First-principles data

monoclinic Ag$_{3}$ZnO$_{2}$ (space group Pc, No. 7) by DFT-r2SCAN -> volume 14.3 Å³/atom
Cr5C3 (space group R-3m) by DFT-r2SCAN -> volume 10.3 Å³/atom
rhombohedral BeW$_{2}$CN$_{2}$ (space group R3m, No. 160) by DFT-r2SCAN -> volume 9.4 Å³/atom
orthorhombic TiSi$_{2}$N$_{4}$ (space group Pnma, No. 62) by DFT-r2SCAN -> volume 10.0 Å³/atom
rhombohedral Ba$_{4}$ZrIr$_{2}$O$_{12}$ (space group R$\bar{3}$m, No. 166) by DFT-r2SCAN -> volume 14.2 Å³/atom
Ti2Si5 (space group Pmmn) by DFT-r2SCAN -> volume 14.4 Å³/atom
ThCr2Si2-type BaCo$_{2}$As$_{2}$ by DFT-r2SCAN -> volume 19.8 Å³/atom
rhombohedral ZrVO$_{3}$ (space group R3c, No. 161) by r2SCAN+U -> volume 11.8 Å³/atom
monoclinic NdAlBi$_{2}$ (space group Pm, No. 6) by r2SCAN+rVV10 -> volume 29.9 Å³/atom
orthorhombic Ba$_{4}$ZnScOsMoO$_{12}$ (space group Pmmn, No. 59) by r2SCAN+U+rVV10 -> volume 13.3 Å³/atom
monoclinic Ru$_{5}$B$_{2}$ (space group Cm, No. 8) by DFT-r2SCAN -> volume 11.6 Å³/atom
orthorhombic Ba$_{3}$MgMn$_{6}$Cu$_{2}$As$_{6}$Te$_{2}$ (space group Imm2, No. 44) by DFT-r2SCAN -> volume 23.6 Å³/atom
orthorhombic Cu$_{3}$Ga$_{2}$P$_{4}$ (space group Amm2, No. 38) by r2SCAN+rVV10 -> volume 16.7 Å³/atom
triclinic SrCoMnN$_{2}$ (space group P$\bar{1}$, No. 2) by DFT-r2SCAN -> volume 13.4 Å³/atom
hexagonal CoAu$_{2}$Te$_{5}$ (space group P$\bar{6}$m2, No. 187) by r2SCAN+rVV10 -> volume 26.3 Å³/atom
monoclinic InNbWN$_{4}$ (space group Cc, No. 9) by DFT-r2SCAN -> volume 12.5 Å³/atom